| formula | symmetry | case | functional | remark | result | expt. |
|---|---|---|---|---|---|---|
| low quartz (SiO2) | - | Va(O)-C(Si) associate, charge -1, spin 1/2, about C1 symmetry, nucleus: Si with 4 O at 1.60 to 1.64 Å, 2.78 Å from the atom with the most spin | HSE | the isotropic part lacks core polarization | ²⁹Si a_iso -58.3 MHz; axial component b of the ²⁹Si hyperfine tensor (A∥ = a + 2b) -3.57 MHz | - |
| zincblende Ge0.5Si0.5 | - | Cr(Ge) center, using elemental reference phases for the atomic chemical potentials | r²SCAN with HSE06 band edges | not checked against measurements | ΔHf (EF = E_VBM + Eg/2) 2.27 eV; ground-state defect charge for EF − EV = Eg/2 0.00 e | - |
| gas-phase reaction BiMe2(nPr) → BiMe2 + nPr | - | - | ωB97M(2)//PBE0-D3(BJ) | not checked against measurements | BDE_298 209.0 kJ mol⁻¹ | - |
| CH2CH adsorbed on Co(0001) | - | - | RPBE//rev-vdW-DF2 | the same calculation in rev-vdW-DF2 missed its lab check | formation energy relative to CH4(g) and H2(g) 2.70 eV | - |
| Cu (701) surface | Fm-3m | unreconstructed (100) vicinal | GGA-PBEsol | not checked against measurements | work function 4.55 eV | Cu (Fm-3m): work function = 4.59 eV |
| 4H-SiC | P6_3mc | N(i)-H(i) associate, 4H polytype, charge +1, spin 1/2, about Cs symmetry, nucleus: Si with 1 N at 1.77 Å and 3 C at 1.82 to 1.88 Å, 1.77 Å from the atom with the most spin | r²SCAN on HSE06 geometries | the isotropic part lacks core polarization | ²⁹Si a_iso 13.5 MHz; axial component b of the ²⁹Si hyperfine tensor (A∥ = a + 2b) -0.23 MHz | - |
| free-standing hexagonal BN monolayer with one N atom replaced by F | - | - | rev-vdW-DF2 | depends on the cell's size; a lower bound, as the guest's own compounds aren't counted; not checked against measurements | ΔEf, neutral charge state, B-rich, F supplied by F2 gas -0.48 eV; ΔEf, neutral charge state, N-rich, F supplied by F2 gas 2.07 eV | - |
| gas-phase dissociative electron attachment e⁻ + SiF3(OSiMe3) → SiF3 + OSiMe3⁻ | - | - | B2GP-PLYP-D3(BJ)//ωB97X-D3(BJ) | not checked against measurements | thermochemical onset at 0 K 3.35 eV | - |
| InGaZnO4 (amorphous, low density, 5.53 g/cm³) | - | O atom (neighbours Ga at 1.82 Å (which has 4 O), Ga at 1.89 Å (4 O), In at 2.18 Å (6 O); 2.99 Å from the defect) at an O vacancy holding one H (charge +1; as H on metal; the missing O was bonded to 1 Ga and 2 Zn; nearest metals Ga at 1.7 Å, Zn at 2.0 Å, Ga at 3.0 Å, Zn at 3.1 Å and Ga at 3.7 Å) | HSE06 ΔSCF on r²SCAN geometries | not checked against measurements; a learned potential made the glass; without the cell's charged background, about 0.2 eV higher per unit of positive charge | core-electron binding energy shift ΔCEBE of O 1s from the O mean in the defect-free film 0.39 eV | - |
| Rh(CH2CHCH2)2 adsorbed on the Al/Rh-terminated RhAl(110) surface | - | - | optB88-vdW//rev-vdW-DF2 | the same calculation in rev-vdW-DF2 missed its lab check | formation energy referenced to solid Rh and gas-phase CH4 and H2 5.08 eV | - |
| 2-atom Pt nanocluster on the Si(100)-(2×1) surface whose dimer atoms are each terminated by one H | - | most stable structure found, including reactions with the surface | rev-vdW-DF2 | the same calculation in r2SCAN+rVV10 missed its lab check; it reacts with the surface, and a lower structure may well be missing; the program warned about an electronic state | binding energy per atom relative to free atoms (positive = bound) 5.28 eV | - |
| F⁻-induced Ge–Si bond scission in the SiGe model cluster Ge(OH)3-SiH3 in water | - | explicit solvation by 3 further H2O, 1 mol dm⁻³ etchant, by an associative mechanism | LC-ωPBE-D3(BJ)/SMD//B3LYP-D4 | this method missed its lab check; the change with temperature is unreliable; ωB97M-V's barriers for Ge and SiGe are far above those from measured etch rates | base-10 logarithm of the per-bond Eyring rate in s⁻¹ at 80 °C and an etchant concentration of 1 mol L⁻¹ -12.5 | - |